Computed values

When ordered W$_{0.6}$Mo$_{0.4}$Si$_{2}$ (space group C2/m) is calculated with GGA-PBEsol, the formation energy per atom is -0.51 eV/atom.
We ran GGA-PBEsol on K$_{3}$Bi$_{2}$ (space group C2/c) and found that its formation energy per atom is -0.35 eV/atom.
When FeNiW$_{2}$O$_{8}$ (space group C2/m) is calculated with PBE+U, the formation energy per atom is -1.94 eV/atom.
We ran SCAN on Ba$_{2}$HfZrO$_{6}$ (space group P4/mmm) (remark: doubtful: it includes the strain energy of another functional's geometry) and found that its formation energy per atom is -3.73 eV/atom.